Computed values

H-terminated Si(110) (one H per top Si atom) with 0.8 H per nm² replaced by Br (1.25 nm² cell) was studied in rev-vdW-DF2//r2SCAN+rVV10 (remark: r2SCAN+rVV10 missed its lab check on level shifts), where its change in vacuum level on surface modification, aligned to the potential in the slab interior equals 0.17 eV.
a rearranged form of amorphous HfO2 with F, after replacing 3.3 O per nm² by 2 F each (1.20 nm² cell) was studied in HSE06//r2SCAN+rVV10 (remark: a rebuilt layer, which a real surface needn't reach; one patch of a glass that a learned potential made; the slab may be too thin), where its change in vacuum level on surface modification, aligned to the potential in the slab interior equals 0.56 eV.
Within rev-vdW-DF2//r2SCAN+rVV10, HF-dosed hydroxylated m-ZrO$_{2}$(-111), 4.5 bridging OH/nm² before dosing and 0.8 HF/nm² adsorbed (1.33 nm² cell) (remark: a rebuilt layer, which a real surface needn't reach) is found to have a change in vacuum level on surface modification, aligned to the potential in the slab interior of 0.09 eV.
initially bare anatase TiO2(101), after adsorbing 7.8 HCl per nm² (1.16 nm² cell) was studied in r2SCAN+rVV10, where its change in vacuum level on surface modification, aligned to the potential in the slab interior equals 0.90 eV.
Br-substituted α-Al$_{2}$O$_{3}$(0001) (initially bare, 5.1 O replaced per nm², 2 Br per replaced O) (1.37 nm² cell) was studied in r2SCAN+rVV10 (remark: a rebuilt layer, which a real surface needn't reach), where its change in vacuum level on surface modification, aligned to the potential in the slab interior equals 3.22 eV.
originally adsorbate-free bixbyite In$_{2}$O$_{3}$(111) following oxygen-to-fluorine exchange (6.8 O removed per nm², 2 F added per O removed) (1.78 nm² cell) was studied in r2SCAN+rVV10 (remark: a rebuilt layer, which a real surface needn't reach), where its change in vacuum level on surface modification, aligned to the potential in the slab interior equals 0.81 eV.
the initially clean wurtzite ZnO(10-10) surface after adsorption of 1.5 H atoms per nm² (1.34 nm² cell) was studied in RPBE//r2SCAN+rVV10, where its change in vacuum level on surface modification, aligned to the potential in the slab interior equals 0.12 eV.
initially clean β-Si$_{3}$N$_{4}$(10-10) with 9.1 Cl/nm² adsorbed (1.32 nm² cell) was studied in HSE06//r2SCAN+rVV10 (remark: a rebuilt layer, which a real surface needn't reach), where its change in vacuum level on surface modification, aligned to the potential in the slab interior equals -0.01 eV.
AlN(10-10), with one F on each top Al and one H on each top N, after adsorbing 1.1 HF per nm² (0.93 nm² cell) was studied in rev-vdW-DF2//r2SCAN+rVV10, where its change in vacuum level on surface modification, aligned to the potential in the slab interior equals 0.02 eV.